DFT results

Q: What does DFT (r2SCAN) give for K3Ca2RuO6 in C2/m?
A: The formation energy per atom is -2.09 eV per atom.

Q: What does DFT (r2SCAN) give for Co5Al in Cmmm, orthorhombic?
A: The closest Co–Co contact distance is 2.40 angstrom and the minimum cobalt–aluminum bond distance d_min is 2.44 angstrom.